DFT results

## (010)-oriented intermetallic IrCu₅Al₄ surface (C2/m, monoclinic), 4.0 Å thick layer
PBE results
E_vac − E_F: 4.49 eV

## silver selenide AgSe (F-43m, cubic), (110) slab, 6.2 Å thick layer
PBE results
remark: doubtful: it includes the strain energy of another functional's geometry
surface energy per unit area: 0.29 J m-2

## (0001)-oriented corundum-type In₂O₃ surface, 9.7 Å thick layer
PBEsol results
conduction band minimum below the vacuum level: 5.17 eV
experiment: In2O3 (Ia-3): electron affinity 4.45 eV

## Ni2B (I4/mcm), (101) surface, 4.9 Å film
PBE results
surface energy per unit area: 2.21 J m-2

## ordered GaAs₀.₅Sb₀.₅ (Pmc2₁, orthorhombic)
MACE-MPA-0+D3(BJ) (machine-learned potential) results
ΔE_f: -0.20 eV atom⁻¹

## K₂O₇Pb₂Si₂ (P-3, trigonal), N-for-O substitution (2-fold site), sublattice concentration 1/14
WC results
remark: doubtful
total spin magnetic moment of the cell: 1 μB
maximum local spin moment: 0.437 μB

## GeSb₂Se₄ (R3m, rhombohedral)
LDA results
theoretical E_g: 0.24 eV

## ordered Ga₀.₆Al₀.₄Sb (I-4m2, tetragonal), Bi-for-Sb substitution (next to 4 Al), 10% Bi substitution
PBE results
cell parameter a: 4.420 angstrom
unit cell dimension c: 31.10 angstrom
average of the 4 shortest interatomic distances from the doping site: 2.754 angstrom
ΔV_atom/V_atom: 0.869 %

## BiSbSeTe₂ (R3m, rhombohedral)
PET-MAD-S 1.6+D3(BJ) (machine-learned potential) results
remark: without LO-TO splitting
highest optical phonon frequency at Γ: 176 cm⁻¹

## zirconium selenide ZrSe₃ (P2₁/m, monoclinic)
r²SCAN+D3(BJ) results
ΔE_f: -1.25 eV atom⁻¹

## (001)-oriented FeB-type HfSi surface (Pnma, orthorhombic), 10.4 Å thick layer
PBE results
E_vac − E_F: 4.03 eV

## (110)-oriented CsCl-type MnV surface, 15.9 Å thick layer
PBE results
remark: doubtful
density of states within about 0.2 eV of the Fermi energy: 0.680 states/eV per atom

## (11-20)-oriented C₂SiTi surface (R3m, rhombohedral), 9.6 Å thick layer
PBE results
theoretical E_g: 0.77 eV

## Ca2NI (R-3m), (11-20) surface, 7.5 Å film
PBEsol results
conduction band minimum below the vacuum level: 2.10 eV

## ordered InP₀.₈As₀.₂ (Imm2, orthorhombic)
HSE06@PBE results
theoretical E_g: 0.82 eV

## rubidium zinc bromide RbZnBr₃ (P6₃/mmc, hexagonal)
PBE results
conduction-band effective mass: 0.33 m_0